Simulation summary

borophosphosilicate glass with three B and two P to 14 Si (modelled as Si28B6P4O75), reaction P-O + HF → P-F + H-O of one molecule with one P-O bond, at one 1.57 Å bond picked for a low transition state and for a low product, with the attacked P bonded to 4 O, and the leaving O to 1 P and 1 Si at an angle of 151° to the bond, in the product; r²SCAN+rVV10 (remark: the glass is a bond-switching model); distance between the attacked P and the leaving O: 3.01 Å; d(P–F) between the attacked atom and the F from the molecule: 1.55 Å; distance between the F of the molecule and the transferred H: 4.01 Å; interatomic distance between the departing O and the migrating H: 0.97 Å
Si₃₂P₄O₇₄ supercell representing PSG with Si/P = 8, reaction P-O + HCl → P-Cl + H-O of one molecule with one P-O bond, at one 1.58 Å bond picked for a low transition state, with the attacked P bonded to 4 O, and the leaving O to 1 P and 1 Si at an angle of 137° to the bond, with the molecule beside it, before it reacts; r²SCAN+rVV10 (remark: the glass is a bond-switching model); distance between the attacked P and the leaving O: 1.56 Å; d(P–Cl) between the attacked atom and the Cl from the molecule: 3.28 Å; distance between the Cl of the molecule and the transferred H: 1.35 Å; interatomic distance between the departing O and the migrating H: 3.80 Å